Calculated properties

When Al5Ga3As6Sb2 (Cm, #8) is calculated with r2SCAN, the mean atomic volume is 24.4 Å³/atom.

We ran HSE06 on a (110)-oriented CoPtNi3 surface (I4mm, #107) (5.5 Å film) (remark: doubtful: it includes the strain energy of another functional's geometry) and found that its specific surface energy is 1.56 J/m².

When TaRhCuNi3 (R3m, #160) is calculated with MACE-MPA-0 (machine-learned potential), the mean atomic volume is 12.5 Å³/atom.

We ran r2SCAN on Co on the Cu site (Co_Cu) in Cu6GaO8 (I4/mmm, #139) (1 in 12) and found that its maximum local spin moment is 1.283 μ_B.